r2SCAN+rVV10 run on Hg3Te2Cl2 (space group I213) finished: electron effective mass for density of states calculations = 1.4 m_0, N_c at 300 K = 4.4e+19 per cm³, energy separation between the two lowest conduction bands = 0.00 eV, m_h = 2.2 m_0, m_h* (DOS) = 8.9 m_0, effective density of states in the valence band at 300 K = 6.7e+20 per cm³
r2SCAN+U run on lanthanum vanadite (space group Imma) finished: electron effective mass for density of states calculations = 7.0 m_0, N_c at 300 K = 4.6e+20 per cm³, spacing of the two lowest conduction bands in the spin channel of the CBM = 0.00 eV, m_h = 5.9 m_0, m_h* (DOS) = 13 m_0, effective density of states in the valence band at 300 K = 1.2e+21 per cm³ [experiment: LaVO3 (Pnma): hole mass = 17 m_e (polycrystal, from transport data)]